First-principles data

* Ca5NbN5 [Cm, no. 8]: r²SCAN elastic constant (C46) 6.0 GPa
* Ba4AlSn3 [Pmm2, no. 25]: r²SCAN elastic constant (C11) 58.6 GPa, elastic constant (C12) 18.8 GPa, elastic constant (C13) 13.0 GPa, elastic constant (C22) 54.4 GPa, elastic constant (C23) 18.1 GPa, elastic constant (C33) 49.6 GPa